DFT results

crystal	space group	system	functional	remark	binding energy of an extra hydrogen atom to the host lattice [eV]
Pd₅InAs	P4/mmm, no. 123	Hᵢ center	r2SCAN	sensitive to the k-mesh	-0.69